Computed values

YF3(111) covered by Rb2HgO2(101)
functional: r2SCAN+rVV10
ideal work of separation: 0.819 J/m²
minimum distance across the interface d_min: 2.11 Å
potential step due to the interface dipole: -1.64 eV

a-SiO1.22N0.52/GaN gate stack
functional: dielectric-dependent PBE0
remark: a learned potential made the glass
calculated Eg (insulator): 6.58 eV

Ni(001)/Ga2O3(0001) (corundum type)
functional: r2SCAN+rVV10
remark: this method failed a lab check: a work of adhesion's change between two substrates
ideal work of separation: 1.88 J/m²
W_adh (upper limit 2 × metal surface energy): 1.88 J/m²
wetting angle: 111 °

Pt2Te3(0001) covered by In(101)
functional: r2SCAN+rVV10
ideal work of separation: 0.650 J/m²
minimum distance across the interface d_min: 3.06 Å
work function of In minus that of Pt2Te3: -0.711 eV

TiN(100) on 6H SiC(10-10)
functional: r2SCAN+rVV10 with HSE06 band edges
remark: this method failed a lab check: a barrier's change between two metals on one substrate
Schottky barrier to the conduction band: 1.46 eV
Schottky barrier to the valence band: 1.45 eV

TeO3(01-12) covered by Cu3VS4(110)
functional: r2SCAN+rVV10
ideal work of separation: 1.34 J/m²
minimum distance across the interface d_min: 1.62 Å
potential step due to the interface dipole: -3.69 eV

P2/c ZnWO4(010) on R-3c Al2O3(01-12)
functional: r2SCAN+rVV10
ideal work of separation: 1.79 J/m²
minimum distance across the interface d_min: 1.95 Å
potential step due to the interface dipole: -0.787 eV

TaP(001) on La4O4Se3(110)
functional: r2SCAN+rVV10 with HSE06 band edges
remark: this method failed a lab check: a barrier's change between two metals on one substrate
Schottky barrier to the conduction band: 0.259 eV
Schottky barrier to the valence band: 1.97 eV

TaAs2(20-1) on InSe(0001) (P-6m2), lattice match 2
functional: r2SCAN+rVV10 with HSE06 band edges
remark: this method failed a lab check: a barrier's change between two metals on one substrate
Schottky barrier to the conduction band: 0.334 eV
Schottky barrier to the valence band: 0.768 eV

Fm-3m Pt(110) on Cmcm Ca3VN3(001), fit 3
functional: r2SCAN+rVV10 with HSE06 band edges
remark: this method failed a lab check: a barrier's change between two metals on one substrate
Schottky barrier to the conduction band: 1.30 eV
Schottky barrier to the valence band: 0.603 eV

SnSb2Te4(0001) covered by PrH2(111)
functional: r2SCAN+rVV10
minimum distance across the interface d_min: 2.95 Å
potential step due to the interface dipole: -1.30 eV

hexagonal Co(0001) on cubic CdS(110)
functional: r2SCAN+rVV10 with HSE06 band edges
remark: this method failed a lab check: a barrier's change between two metals on one substrate
Schottky barrier to the conduction band: -0.170 eV
Schottky barrier to the valence band: 2.28 eV

InGaO3(0001) covered by SrS2(112)
functional: r2SCAN+rVV10
ideal work of separation: 1.13 J/m²
minimum distance across the interface d_min: 2.34 Å
potential step due to the interface dipole: -1.26 eV

Mg2Si(110) covered by Ca3SiO(100), lattice match 2
functional: r2SCAN+rVV10
ideal work of separation: 1.18 J/m²
minimum distance across the interface d_min: 2.94 Å
potential step due to the interface dipole: -1.48 eV

PtTe/1L-Sb2Te3 contact
functional: r2SCAN+rVV10 with HSE06 band edges
remark: this method failed a lab check: a barrier's change between two contacts, against spectra
Schottky barrier to the conduction band: 0.254 eV
Schottky barrier to the valence band: 0.480 eV

palladium in copper at 600 K
functional: r2SCAN
ΔG_seg at grain boundaries: -0.188 eV
minimum segregation energy: -0.374 eV
excess volume per solute atom: 4.03 Å³

HfSe3(001) covered by Co2Si(100), lattice match 2
functional: r2SCAN+rVV10
minimum distance across the interface d_min: 2.25 Å
potential step due to the interface dipole: -0.850 eV

SnO2(100) covered by MgF2(110)
functional: r2SCAN+rVV10
ideal work of separation: 0.767 J/m²
minimum distance across the interface d_min: 1.96 Å
potential step due to the interface dipole: -0.0607 eV

Si(110) covered by Tm2O3(110)
functional: r2SCAN+rVV10
ideal work of separation: 2.08 J/m²
minimum distance across the interface d_min: 1.71 Å
potential step due to the interface dipole: -3.23 eV

SiGe(110) covered by PtCoO2(0001), lattice match 2
functional: r2SCAN+rVV10
remark: this method failed a lab check: work of separation
ideal work of separation: 5.06 J/m²

cubic CdZn7Se8 (F-43m, #216)
functional: HSE06
calculated band gap: 2.2 eV

TaS2(0001) covered by PrPt2(111)
functional: r2SCAN+rVV10
ideal work of separation: 2.53 J/m²
minimum distance across the interface d_min: 2.54 Å
work function of PrPt2 minus that of TaS2: -2.29 eV

ZrS3/In2Se3-tet heterobilayer
functional: r2SCAN+rVV10
interlayer binding energy per unit area: 13.8 meV/Å²
separation between the two sheets: 3.43 Å
interface dipole barrier: -0.000606 eV

SrIn2P2(10-10) covered by cubic CdS(110)
functional: r2SCAN+rVV10
ideal work of separation: 0.726 J/m²
minimum distance across the interface d_min: 2.52 Å
potential step due to the interface dipole: 1.13 eV